At the rev-vdW-DF2 level, COH on Si-terminated RhSi(011) in the MnP structure, indexed with b < a < c (remark: this method missed its lab check) shows a reaction energy to form it from the gases CH₄, H₂O and H₂ of 2.57 eV.

According to DD-PBE0, F on O's site in amorphous In2O3 (at an O site originally bonded to In at 2.06 Å, In at 2.13 Å, In at 2.21 Å, In at 2.44 Å, Fermi level at the conduction band minimum, against ½F2 and ½O2) (remark: a learned potential made the glass; not checked against measurements; one site in one model) has a charged-state formation energy (q = +1) of -0.99 eV.

At the rev-vdW-DF2 level, Mo/N-terminated β-Mo₂N(001) with adsorbed CH₃C(CH₃)CH₃ (remark: this method missed its lab check) shows a formation energy referenced to gas-phase CH₄ and H₂ of 1.77 eV.

According to rev-vdW-DF2, CCC(C)CCHC(C)O* on Ru(101̄1) (remark: this method missed its lab check) has a reaction energy to form it from the gases CH₄, H₂O and H₂ of 9.55 eV.

According to rev-vdW-DF2, Mo(CH₃)Br₃* on Mo(110) (remark: this method missed its lab check; some starts fell apart, so it may be short-lived) has a formation energy ΔEf with respect to solid molybdenum and gaseous HBr, CH₄ and H₂ of -5.02 eV.

At the DFT (r2SCAN) level, self-trapped holes (a peroxide at charge +2) in amorphous In-Zn oxide (In:Zn = 1:5) (mean over sites at the top of the valence band, Fermi level at the conduction band minimum, against the perfect film) (remark: a learned potential made the glass; not checked against measurements, and a related check on crystals missed) shows a charged-state formation energy (q = +2) of 2.42 eV.

According to r2SCAN+rVV10//rev-vdW-DF2, CHCO adsorbed on Pt(111) (remark: the same calculation in rev-vdW-DF2 missed its lab check) has a reaction energy to form it from the gases CH₄, H₂O and H₂ of 2.61 eV.

According to optB88-vdW//rev-vdW-DF2, CHCHCH adsorbed on Cu(111) (remark: the same calculation in rev-vdW-DF2 missed its lab check) has a formation energy referenced to gas-phase CH₄ and H₂ of 4.53 eV.

At the rev-vdW-DF2 level, CH₃N(CH₃)CHC(CH₂)O adsorbed on Ni-terminated δ-Ni₂Si(100) (axes b < a < c) (remark: this method missed its lab check) shows a reaction energy of formation from gaseous CH₄, H₂O, NH₃ and H₂ of 4.22 eV.

According to RPBE//rev-vdW-DF2, Ta(NH)Br₅/ε-TaN(101̄1) (N-terminated surface) (remark: the same calculation in rev-vdW-DF2 missed its lab check; some starts fell apart, so it may be short-lived) has a formation energy ΔEf with respect to solid tantalum and gaseous HBr, NH₃ and H₂ of -5.94 eV.

According to DFT (r2SCAN), Cl on O's site in amorphous In-Zn oxide (In:Zn = 1:3) (at an O site originally bonded to Zn at 1.92 Å, Zn at 1.96 Å, Zn at 1.99 Å, Zn at 2.02 Å, Fermi level at the conduction band minimum, against ½Cl2 and ½O2) (remark: a learned potential made the glass; not checked against measurements; one site in one model; includes a lasting rearrangement of the glass) has a charged-state formation energy (q = +1) of 0.25 eV.

According to PBEsol on r2SCAN geometries, a neutral V_Ti center in hexagonal TiB₂ (No. 191) (remark: not checked against measurements; may not be converged with the cell's size) has a defect formation energy with the Ti chemical potential set to bulk Ti of 5.60 eV.